First-principles data

Crystal & Space group & Case & Method & Result \\
\hline
BaLa2GeSe2 & Pmma & (001) surface & r2SCAN+rVV10 & specific surface energy 0.39 J/m2 \\
Na$_9$Li$_3$BiNb$_3$O$_{16}$ & R3m, No. 160 & - & r²SCAN & density 4.29 g/cm³; energy relative to the most stable decomposition products 37 meV atom⁻¹; cohesive energy 4.77 eV atom⁻¹ \\